First-principles data

Calculations on the reaction O-H* + Ta(NMe2)5 → O-Ta(NMe2)4* + HNMe2 (Ta(NMe2)5 = pentakis(dimethylamido)tantalum) at a full inhibitor layer of bis(dimethylamino)dimethylsilane (bound by SiMe2(NMe2)2 + H* → SiC4H12N* + C2H7N; 2.1 per nm²), less one molecule per cell, on amorphous SiO2 with 4.1 OH per nm² (1.45 nm² cell, gas at 10 Pa) with transition-state theory on HSE06-D3(BJ)//r2SCAN+rVV10 (remark: not checked against measurements; one patch of a glass that a learned potential made; the reference layer relaxed to a lower form; the slab has a lower form; with estimated vibrations) yield a log10 of net reaction events per site per second at 150 °C, disregarding competing reactions of 3.6, a log10 of net reaction events per site per second at 250 °C, disregarding competing reactions of 2.7 and a log10 of net reaction events per site per second at 350 °C, disregarding competing reactions of 2.1.

With transition-state theory on rev-vdW-DF2//r2SCAN+rVV10, we obtain for the reaction Ta(NMe2)5 → Ta(NMe2)4* + NMe2* (Ta(NMe2)5 = pentakis(dimethylamido)tantalum) at a full inhibitor layer of acetic acid (bound by AcOH → C2H3O2* + ½ H2; 7.4 per nm²), less one molecule per cell, on clean W(110) (at a gas pressure of 10 Pa, in a 1.48 nm² simulation cell) (remark: not checked against measurements; from a constrained structure, not a true saddle; the final products' energy is unknown; the inhibitors move aside, over an unknown barrier; with estimated vibrations) a log10 of net reaction events per site per second at 150 °C, disregarding competing reactions of -82.7, a log10 of net reaction events per site per second at 250 °C, disregarding competing reactions of -68.1 and a log10 of net reaction events per site per second at 350 °C, disregarding competing reactions of -58.2.

With transition-state theory on ωB97M-V//r2SCAN+rVV10, we obtain for the reaction O-H* + SiH3Me → O-SiH2Me* + H2 (SiH3Me = methylsilane) on a-HfO2 with an OH site density of 6.7 sites/nm² (at a gas pressure of 10 Pa, in a 1.19 nm² simulation cell) (remark: r2SCAN+rVV10 missed its lab check on sticking probabilities; one patch of a glass that a learned potential made; other bonds change too) a log10 of net reaction events per site per second at 150 °C, disregarding competing reactions of -3.4, a log10 of net reaction events per site per second at 250 °C, disregarding competing reactions of -2.8, a log10 of net reaction events per site per second at 350 °C, disregarding competing reactions of -2.4 and a log10 of net reaction events per site per second at 450 °C, disregarding competing reactions of -2.1.

Calculations on the reaction HfCp2Cl2 → C10H9Cl2Hf* + H* (by C-H scission; HfCp2Cl2 = dichlorobis(cyclopentadienyl)hafnium) at a full inhibitor layer of aniline (bound by aniline → C6H6N* + ½ H2; 1.9 per nm²) on bare Ru(0001) (1.57 nm² cell, gas at 10 Pa) with transition-state theory on rev-vdW-DF2//r2SCAN+rVV10 (remark: not checked against measurements; assumes that the H is carried off; with estimated vibrations) yield a log10 of net reaction events per site per second at 150 °C, disregarding competing reactions of 3.2, a log10 of net reaction events per site per second at 250 °C, disregarding competing reactions of 2.3 and a log10 of net reaction events per site per second at 350 °C, disregarding competing reactions of 1.7.

With transition-state theory on HSE06-D3(BJ)//r2SCAN+rVV10, we obtain for the reaction N-H* + MoO2(acac)2 → N-MoO2(acac)* + Hacac (MoO2(acac)2 = bis(acetylacetonato)dioxomolybdenum) at a full inhibitor layer of acetic acid (bound by AcOH + NH2* → C2H3O2* + NH3; 4.3 per nm²), less one molecule per cell, on amorphous Si3N4, surface groups: 4.3 NH2/nm² + 4.3 NH/nm² (at a gas pressure of 10 Pa, in a 1.16 nm² simulation cell) (remark: not checked against measurements; crowded by its periodic images; its edge-sharing tetrahedra may be unusually reactive; one patch of a glass that a learned potential made; the slab has a lower form; with estimated vibrations) a log10 of net reaction events per site per second at 150 °C, disregarding competing reactions of -8.9, a log10 of net reaction events per site per second at 250 °C, disregarding competing reactions of -7.9 and a log10 of net reaction events per site per second at 350 °C, disregarding competing reactions of -7.3.

Calculations on the reaction [C4H9S]* + MoO2Cl2 → Cl* + [C4H9S]MoO2Cl at a full inhibitor layer of butanethiol (bound by BuSH → C4H9S* + ½ H2; 6.1 per nm²), less one molecule per cell, on bare Cu(111) (1.48 nm² cell, gas at 10 Pa) with transition-state theory on optB88-vdW//r2SCAN+rVV10 (remark: not checked against measurements; from a constrained structure, not a true saddle; the top may be a constrained point on the way into the layer; with estimated vibrations) yield a log10 of net reaction events per site per second at 250 °C, disregarding competing reactions of 0.4, a log10 of net reaction events per site per second at 400 °C, disregarding competing reactions of 1.5 and a log10 of net reaction events per site per second at 550 °C, disregarding competing reactions of 2.1.

Calculations on the reaction SiMe3Cl → SiMe3* + Cl* (SiMe3Cl = chlorotrimethylsilane) on amorphous Al2O3 with 7.2 OH per nm² (1.11 nm² cell, gas at 10 Pa) with transition-state theory on HSE06-D3(BJ)//r2SCAN+rVV10 (remark: r2SCAN+rVV10 missed its lab check on sticking probabilities; one patch of a glass that a learned potential made; the product can fall back, so it assumes a further step that takes 1 s; the slab has a lower form; with estimated vibrations) yield a log10 of net reaction events per site per second at 150 °C, disregarding competing reactions of -9.0, a log10 of net reaction events per site per second at 250 °C, disregarding competing reactions of -10.0, a log10 of net reaction events per site per second at 350 °C, disregarding competing reactions of -10.7 and a log10 of net reaction events per site per second at 450 °C, disregarding competing reactions of -11.2.

With transition-state theory on rev-vdW-DF2//r2SCAN+rVV10, we obtain for the reaction [C2H6N]* + Ru(chd)(CO)3 → [C2H6N]Ru(chd)(CO)2* + CO (Ru(chd)(CO)3 = tricarbonyl(1,3-cyclohexadiene)ruthenium) at a full inhibitor layer of bis(dimethylamino)dimethylsilane (bound by SiMe2(NMe2)2 → SiC4H12N* + C2H6N*; 1.1 per nm²), less one molecule per cell, on TiN(100) (clean surface) (at a gas pressure of 10 Pa, in a 1.78 nm² simulation cell) (remark: not checked against measurements; from a constrained structure, not a true saddle; with estimated vibrations) a log10 of net reaction events per site per second at 150 °C, disregarding competing reactions of -17.8, a log10 of net reaction events per site per second at 250 °C, disregarding competing reactions of -14.9 and a log10 of net reaction events per site per second at 350 °C, disregarding competing reactions of -12.8.